Q: What does r2SCAN-L give for AgSn2 (R-3m, No. 166)?
A: The electronic DOS in a window of about ±0.2 eV centered on the Fermi energy is 0.414 states/eV per atom and the mean Fermi velocity ⟨v_F⟩ is 9.690 10⁵ m/s.